Task: estimate the HSE06 hybrid DFT result for Lu3O (space group P6322) (remark: without LO-TO splitting).
Answer: highest-frequency Γ mode without LO–TO splitting 291 cm^-1

Task: estimate the rVV10 result for TaBiS4 (space group P2/m).
Answer: ΔEf -0.76 eV/atom

Task: estimate the SOGGA11 result for Al5CuRh4 (space group P4/mmm) ((001) biaxial strain, ε = -1.2%) (remark: doubtful).
Answer: density of states within about 0.2 eV of the Fermi energy 0.250 states/eV per atom

Q: What does DFT (PBEsol) give for Al4B3As7 (space group R3m)?
A: The cell volume per atom is 18.9 A^3/atom.